Calculated properties

compound	space group	case	functional	remark	result
Zr6IrSe2	P-62m	-	DFT-LDA	doubtful: the k-mesh, or the interpolation on it, may be too coarse	density of states within about 0.2 eV of the Fermi level 0.603 states/eV per atom
Hf2TiN	Cmmm	on the lattice of Hf2ZrN	MS1	-	density of states within about 0.2 eV of the Fermi level 0.552 states/eV per atom; mean Fermi velocity 3.244 10⁵ m/s
TaPd	P4/nmm	+1.5% biaxial strain in the (001) plane	DFT (PBEsol)	-	density of states within about 0.2 eV of the Fermi level 0.558 states/eV per atom; mean Fermi velocity 4.381 10⁵ m/s; energy relative to the unstrained cell 6.971 meV/atom; mean in-plane stress, positive in tension 4.748 GPa
V5Cr4	I4/mmm	-	SCAN	-	density of states within about 0.2 eV of the Fermi level 0.939 states/eV per atom
Ti2Pd3Au4	C2/m	-	HSE06 hybrid DFT	-	density of states within about 0.2 eV of the Fermi level 0.281 states/eV per atom
L12 AuCu3	Pm-3m	strained +3.6% in shear between [001] and [110]	r2SCAN meta-GGA	-	density of states within about 0.2 eV of the Fermi level 0.281 states/eV per atom; mean Fermi velocity 9.094 10⁵ m/s; energy relative to the unstrained cell 2.908 meV/atom; shear stress 2.427 GPa
CaZn3In	I4mm	(100)-plane biaxial strain: +2%	DFT-LDA	-	density of states within about 0.2 eV of the Fermi level 0.441 states/eV per atom
V2PtNi3	P4/mmm	lattice fixed to that of V2FeNi3	DFT-LDA	-	density of states within about 0.2 eV of the Fermi level 1.077 states/eV per atom
Ag2SnSbSe4	P2/m	on the lattice of Ag2SnSbTe4	r2SCAN meta-GGA	-	density of states within about 0.2 eV of the Fermi level 0.282 states/eV per atom
NiCd3	Pm-3m	-	LDA (VWN)	-	density of states within about 0.2 eV of the Fermi level 0.420 states/eV per atom; mean Fermi velocity 8.523 10⁵ m/s
Ba2PtAl	R3m	-	DFT (PBEsol)	-	density of states within about 0.2 eV of the Fermi level 1.043 states/eV per atom; mean Fermi velocity 2.801 10⁵ m/s
Nb2SiC	P63/mmc	lattice fixed to that of Nb2AlC	r2SCAN meta-GGA	-	density of states within about 0.2 eV of the Fermi level 0.542 states/eV per atom
HfZrAg4	Immm	lattice fixed to that of HfZrZn4	DFT (PBEsol)	-	density of states within about 0.2 eV of the Fermi level 0.578 states/eV per atom
PuCo2	Fd-3m	-	DFT (PBEsol)	doubtful	density of states within about 0.2 eV of the Fermi level 2.341 states/eV per atom; spin polarisation near the Fermi level 71.80 %; largest spin moment on one atom 4.776 μB
V2Se	P4/nmm	-	rev-vdW-DF2	-	density of states within about 0.2 eV of the Fermi level 0.831 states/eV per atom
TaIn2	P6222	-	DFT (PBEsol)	-	density of states within about 0.2 eV of the Fermi level 0.730 states/eV per atom